First-principles data

## CuZnMnGaO4 (I-4, #82), start: HSE06
spin-polarised G₀W₀@HSE06 (with r2SCAN+U's spin-orbit coupling added) results
fundamental gap from one-shot GW on top of HSE06 including spin–orbit effects: 1.02 eV
conduction band edge spin splitting (HSE06+G0W0 with SOC): 0.35 eV
energy of the lowest unoccupied d state above the CBM (G0W0 on HSE06, with SOC): 4.10 eV

## SrTi3O4 (P2_1/m, #11)
r2SCAN+U results
atomic volume: 12.9 Å³/atom

## CuCoO(AsO4) (Pnma, #62)
r2SCAN+U+rVV10 results
volumetric mass density: 4.98 g cm⁻³
energy relative to the most stable decomposition products: 65 meV/atom

## FeNb4Te4 (P4/mcc, #124)
r2SCAN results
formation energy: -0.48 eV per atom